1. low-density a-InGaZnO4 model with ρ = 5.24 g·cm⁻³, In atom (bonded to 4 O and 1 H; to 5 O without the defect; 1.90 Å from the defect) at an O vacancy holding one H (charge +1; as H on metal; the missing O was bonded to 1 In, 1 Ga and 1 Zn; nearest metals In at 2.1 Å, Zn at 2.4 Å, Ga at 3.3 Å, In at 3.5 Å and Zn at 3.7 Å): r2SCAN meta-GGA (remark: not checked against measurements; a learned potential made the glass; includes a lasting rearrangement of the glass; without the cell's charged background, about 0.2 eV higher per unit of positive charge; with the core hole its sign may differ) initial-state indium 1s core-electron binding energy minus its mean value in the film without defects 0.59 eV, initial-state In 1s core-level shift (CLS) from the same atom's binding energy in the pristine structure 0.39 eV